Calculated properties

Within r2SCAN+rVV10, the reaction Si-H* + AlCl3 → Si-AlCl2* + HCl (ligand exchange on a hydrogen-ended surface) on Si(111), with one H on each top Si atom (1.15 nm² cell) (remark: not checked against measurements) is found to have an E_ads before reaction (negative = bound) of -0.64 eV, a final-state energy with the by-product desorbed, referenced to the isolated reactants of 0.99 eV, a reaction energy from isolated reactants to adsorbed products (before desorption) of 0.47 eV and a gaseous product desorption energy of 0.52 eV.